formula, space group, system, method, remark, result
La3InO3, C2/m, "neutral O vacancy defect (Vac_O) (site 3 of 3), cell size N_atoms = 28", r2SCAN, doubtful, D(E) averaged from about 0.4 eV below to about 0.4 eV above EF 0.305 states/eV per atom
Ca3PdAl3Ge2, P-62m, -, PBEsol, -, average volume per atom 20.0 A^3/atom
body-centered cubic niobium metal, -, "Ba at a substitutional site (Ba_Nb), 3.12% Ba substitution", vdW-DF3-opt1, -, D(E) averaged from about 0.4 eV below to about 0.4 eV above EF 1.354 states/eV per atom
(100) BaMg2Si2 surface, I4/mmm, 13.8-Å-thick slab, r2SCAN+SOC, -, vacuum work function 3.14 eV
Ba2CaMoO6, C2/m, "F on the O site (F_O) (4-fold site), sublattice concentration 1/18", r2SCAN, -, ΔE_sub -0.93 eV
Ca2GeO4, Fddd, "Sn substituting for Ge, 1 in 4", HSE06, -, computed largest Eg near the Fermi energy 4.915 eV; computed HOMO-LUMO gap 4.915 eV
NaTaN2, I-42d, "(110) surface, 15.0 Å film", TASK, -, E_vac − E_VBM 3.55 eV
AlB2-type molybdenum diboride, -, "Ta on the Mo site (Ta_Mo), sublattice concentration 1/8", r2SCAN, -, D(E) averaged from about 0.4 eV below to about 0.4 eV above EF 0.455 states/eV per atom
Cd2Zn2S3Te, R3m, "(11-20) surface, 10.1 Å film", N12-SX, -, computed bandgap 2.21 eV
PbGe5Se6, P-62m, -, PET-OMat-S (machine-learned potential), -, enthalpy of formation -0.14 eV atom⁻¹
ZnMn2SnO6, R3, "neutral antisite Mn on the Sn sublattice (Mn_Sn), pure-element reservoirs, 40-atom supercell", HSE06, doubtful: it includes the strain energy of another functional's geometry, ΔEf -0.24 eV
K2Rh2Se3S, Cm, -, PBEsol+DMFT, -, largest long-lived d-shell local moment in the paramagnetic state 0.000 μ_B; largest instantaneous d-shell magnetic moment 1.162 μ_B
Ti3Co5B2, P4/mbm, "neutral Ti vacancy defect (Vac_Ti) (8-fold site), cell size N_atoms = 40", r2SCAN, -, D(E) averaged from about 0.4 eV below to about 0.4 eV above EF 0.513 states/eV per atom
Sc5RhAu4, P4/mmm, "neutral Au vacancy defect (Vac_Au) (14-fold site), cell size N_atoms = 40", r2SCAN, doubtful: the result may have an error that comes from the set-up or the analysis, average outward displacement of the defect's nearest neighbors -0.044 angstrom
ordered Zr0.25Ti0.75V2, P3m1, "Fe on the vanadium site (Fe_V) (site 1 of 4), sublattice concentration 1/24", MACE-MPA-0 (machine-learned potential), -, ΔE_sub -1.03 eV
Fe3Co3Ni4, P3m1, "Cu on the Ni site (Cu_Ni) (next to 3 Fe and 9 Ni), 25% Cu substitution", HSEsol, -, D(E) averaged from about 0.4 eV below to about 0.4 eV above EF 0.457 states/eV per atom; spin polarisation of the electronic states near the Fermi level -54.28 %; net spin magnetic moment per cell 16.21 μ_B; maximum local spin moment 3.077 μ_B
Ti2Ru3Ni2Al3, P4mm, "(110) surface, 6.4 Å film", PBEsol, -, vacuum work function 4.75 eV
(110) Sr2Sn2Bi surface, Cmmm, 8.7-Å-thick slab, r2SCAN, -, vacuum work function 3.25 eV
(101) La4AgAl surface, P4/mmm, 10.9-Å-thick slab, PBEsol, -, surface energy per unit area 1.04 J/m2
NaHgBiF6, P3, "neutral F vacancy defect (Vac_F) (next to 1 Bi, 8 F, 2 Hg and 1 Na), cell size N_atoms = 27", WC, -, net spin magnetic moment per cell 1 μ_B; maximum local spin moment 0.485 μ_B
Ba2CoZnN, P4/mmm, -, PBEsol+DMFT, -, largest long-lived d-shell local moment in the paramagnetic state 0.647 μ_B; largest instantaneous d-shell magnetic moment 1.642 μ_B
Na2LiRhH6, Fm-3m, -, MACE-MPA-0 (machine-learned potential), without LO-TO splitting, highest-frequency Γ mode without LO–TO splitting 1840 cm⁻¹
CdSnO3 (cadmium metastannate), R-3c, -, r2SCAN, -, median optical transition energy 8.629 eV
K2VFCl4, P4/mmm, "neutral vanadium vacancy defect (Va_V), pure-element reservoirs, 32-atom supercell", PBEsol, -, ΔEf 4.89 eV
Mg5Pt3, I4/mcm, -, EAM (force field), doubtful: it relaxed to a cell whose proportions differ from the given one's by over 8%; without LO-TO splitting, highest-frequency Γ mode without LO–TO splitting 618 cm⁻¹
MgVSiO5, Cc, "neutral V vacancy, 32-atom cell", r2SCAN, -, net spin magnetic moment per cell 1 μ_B
NbW3S7Se, P3m1, -, rev-vdW-DF2, -, D(E) averaged from about 0.4 eV below to about 0.4 eV above EF 0.217 states/eV per atom
(100) BaIrNiAs2 surface, I-4m2, 4.0-Å-thick slab, rev-vdW-DF2, -, vacuum work function 4.43 eV
(110) Au8Ag surface, I4/mmm, 12.2-Å-thick slab, EAM (force field), -, surface energy per unit area 1.11 J/m2
(11-20) Ti2CSb surface, R-3m, 9.6-Å-thick slab, LDA (VWN), -, D(E) averaged from about 0.2 eV below to about 0.2 eV above EF 0.736 states/eV per atom
PtGaSi, P4/nmm, -, MACE-MPA-0 (machine-learned potential), -, C44 25.67 GPa; polycrystalline Poisson's ratio ν (Hill average) 0.410; isotropic aggregate VP 3.836 km s⁻¹; aggregate shear-wave velocity VS 1.500 km s⁻¹; Debye temperature from elastic wave velocities 196.9 K
(010) InAl2P2As surface, Cm, 10.0-Å-thick slab, HSEsol, -, E_vac − E_VBM 5.97 eV